Computed values

Calculations on AlN(10-10), with one NH2 on each top Al and one H on each top N, after replacing 1.1 NH2 per nm² by Cl (0.93 nm² cell) with HSE06//r2SCAN+rVV10 yield a surface-modification-induced change in vacuum level relative to the electrostatic potential at the slab center of 0.46 eV.
Calculations on OH-terminated a-HfO2 (6.7 OH/nm² before exposure) after taking up 6.7 HCl/nm² (surface unit cell of 1.20 nm²) with HSE06//r2SCAN+rVV10 (remark: a rebuilt layer, which a real surface needn't reach; one patch of a glass that a learned potential made) yield a surface-modification-induced change in vacuum level relative to the electrostatic potential at the slab center of 1.59 eV.
Calculations on HF-adsorbed Ge(100) (θ = 3.1 HF/nm², clean starting surface: p(2×2), buckled dimers) (surface unit cell of 1.28 nm²) with rev-vdW-DF2//r2SCAN+rVV10 (remark: r2SCAN+rVV10 missed its lab check on level shifts) yield a surface-modification-induced change in vacuum level relative to the electrostatic potential at the slab center of 1.07 eV.
Calculations on Si(111):Cl (one Cl per top Si atom) after 5.2 nm⁻² of the Cl is displaced by F (surface unit cell of 1.15 nm²) with HSE06//r2SCAN+rVV10 (remark: r2SCAN+rVV10 missed its lab check on level shifts) yield a surface-modification-induced change in vacuum level relative to the electrostatic potential at the slab center of 0.50 eV.
With RPBE//r2SCAN+rVV10, we obtain for pre-fluorinated monoclinic ZrO2(-111) (rearranged, F-bearing) that has lost 2.3 O/nm² and gained 2 F in place of each lost atom (surface unit cell of 1.33 nm²) (remark: a rebuilt layer, which a real surface needn't reach) a surface-modification-induced change in vacuum level relative to the electrostatic potential at the slab center of -0.29 eV.
Calculations on the previously adsorbate-free (110) face of rutile-structure TiO2 loaded with 5.2 HF per square nanometer (surface unit cell of 1.15 nm²) with RPBE//r2SCAN+rVV10 (remark: a rebuilt layer, which a real surface needn't reach; sensitive to the slab's thickness) yield a surface-modification-induced change in vacuum level relative to the electrostatic potential at the slab center of -0.03 eV.
Calculations on alpha-Al2O3 (0001) bearing 15.3 bridging OH per nm², with 10.2 OH per nm² replaced by Cl (surface unit cell of 1.37 nm²) with r2SCAN+rVV10 (remark: a rebuilt layer, which a real surface needn't reach) yield a surface-modification-induced change in vacuum level relative to the electrostatic potential at the slab center of 3.12 eV.
With RPBE//r2SCAN+rVV10, we obtain for (100)-(2×1) Si0.5Ge0.5 with a single H on each dimer atom, after trading 0.8 H per nm² for Br (surface unit cell of 1.23 nm²) (remark: one random arrangement of the alloy; r2SCAN+rVV10 missed its lab check on level shifts) a surface-modification-induced change in vacuum level relative to the electrostatic potential at the slab center of 0.17 eV.
With r2SCAN+rVV10, we obtain for a hydroxylated bixbyite In2O3(111) slab with 3.4 OH_br per nm² plus 4.5 adsorbed HCl per nm² (surface unit cell of 1.78 nm²) (remark: a rebuilt layer, which a real surface needn't reach) a surface-modification-induced change in vacuum level relative to the electrostatic potential at the slab center of 2.13 eV.
With rev-vdW-DF2//r2SCAN+rVV10, we obtain for Cl-substituted β-Si3N4(10-10) (2.3 N nm⁻² removed from the bare surface, 3 Cl added per N removed) (surface unit cell of 1.32 nm²) (remark: a rebuilt layer, which a real surface needn't reach) a surface-modification-induced change in vacuum level relative to the electrostatic potential at the slab center of 0.10 eV.
With HSE06//r2SCAN+rVV10, we obtain for a rearranged form of bare β-Ga2O3(010), after adsorbing 10.2 HF per nm² (1.37 nm² cell) (remark: a rebuilt layer, which a real surface needn't reach) a surface-modification-induced change in vacuum level relative to the electrostatic potential at the slab center of -0.34 eV.
Calculations on initially bare wurtzite ZnO(10-10) after substituting 2 Cl for each of 6.0 O per nm² (surface unit cell of 1.34 nm²) with RPBE//r2SCAN+rVV10 yield a surface-modification-induced change in vacuum level relative to the electrostatic potential at the slab center of 1.33 eV.